Simulation summary

According to r²SCAN+rVV10, B4 Cl1 I1 O8 Pr2 (P1) (remark: 4f moments left out) has a net magnetic moment μ of 0.00 μB/atom.

According to r²SCAN+rVV10, O3 S1 Sc1 Ta1 (P1̄) has a theoretical density of 6.29 g/cm^3, a ΔE vs. competing phases of 98 meV atom⁻¹ and a cohesive energy of 6.97 eV/atom.

According to r2SCAN, Sb3 Sr3 V1 (I4̄m2) has a calculated energy band gap of 0.00 eV.

According to r2SCAN, Al1 As4 Ca3 La1 (P4̄3n) has a formation energy from the elements of -1.35 eV/atom.

According to r2SCAN, NiPtSi2 (P21/m) has a formation energy from the elements of -0.59 eV/atom.

According to r2SCAN, Al1 O4 Y2 (I4/mmm) has a G-modulus of 102.5 GPa and an elastic modulus (E) of 260 GPa.

According to r²SCAN+rVV10, the (11-20) surface of rhombohedral CsGeBr3 (R3m) has a surface formation energy of 0.18 J m⁻².

According to r2SCAN, B4 Ba1 C4 Ca1 (P4/nbm) has a G-modulus of 94 GPa and an elastic modulus (E) of 228 GPa.

According to r2SCAN, a Cd3 Mg1 S4(110) slab (I4̄2m) has a surface formation energy of 0.52 J m⁻².

At the r²SCAN+rVV10 level, Al2 Hf1 Te5 (C2/m) shows a formation energy from the elements of -0.67 eV/atom.

According to r²SCAN+rVV10, YIF8 (I-4m2) has a formation energy from the elements of -2.69 eV/atom.

At the HSE06 level, O6 Os1 Pb2 Sc1 (C2/m) shows a net magnetic moment μ of 0.00 μB/atom.

According to r²SCAN+U, BiFeO3 (P213) has a formation energy from the elements of -1.41 eV/atom.

At the r²SCAN+U level, Ca2 O4 V1 (Pbca) shows a formation energy from the elements of -3.03 eV/atom.

According to r²SCAN+U+rVV10, Co1 Nb1 O6 Sn1 (P2₁2₁2) has a volume of 10.6 Å³ per atom.

At the r2SCAN level, Mo1 Ni2 Si2 (Ibam) shows a volume of 12.2 Å³ per atom.

At the r2SCAN level, Mn1 Rh1 Si1 (Pnma) shows a formation energy from the elements of -0.72 eV/atom.

At the r2SCAN level, Si2 Sm1 Tc2 (I4/mmm) shows a theoretical density of 7.65 g/cm^3, a ΔE vs. competing phases of 33 meV atom⁻¹ and a DOS(E_F) of 0.86 per eV per atom.

According to r2SCAN, an In1 Mn3 Pd4(310) slab (Pmma) has a surface formation energy of 1.41 J m⁻².

At the the RPA on formation and cohesion (on r²SCAN's orbitals) level, Ba2 Bi1 (I4/mmm) shows a RPA formation energy of -0.95 eV/atom and a RPA cohesive energy of 2.98 eV/atom.

At the r2SCAN level, Li3 Pm2 Sn1 Tl1 (R3m) shows a formation energy from the elements of -0.45 eV/atom.

At the r²SCAN+rVV10 level, MgRu2Se5 (Pmn21) shows a volume of 19.0 Å³ per atom.

According to PBEsol, Pd2CoIn (I4/mmm) has a net magnetic moment μ of 0.00 μB/atom.

According to r2SCAN, In1 O2 Sc2 (I4/mmm) has a bulk modulus K of 68 GPa.